amorphous In-Ga-Zn-O (In:Ga:Zn = 10:1:1), In atom (bonded to 5 O; 3.59 Å from the defect) at an O vacancy (charge +2; the missing O was bonded to 2 In and 1 Ga; nearest metals In at 2.0 Å, In at 2.2 Å, Ga at 2.3 Å, In at 3.6 Å and Zn at 3.8 Å) / DFT-r2SCAN (remark: such values missed their lab check, which had only other elements; a learned potential made the glass; includes a lasting rearrangement of the glass) / ¹¹⁵In NQCC (C_Q): -121 MHz / EFG tensor asymmetry: 0.62
amorphous phase of InGaZnO$_4$ (270 K/ps quench), In atom (bonded to 6 O at 2.10 to 2.33 Å), quenched sample no. 3, free of defects / LAK on r²SCAN geometries (remark: such values missed their lab check, which had only other elements; a learned potential made the glass; the sign means little, as η is near 1) / ¹¹⁵In NQCC (C_Q): 152 MHz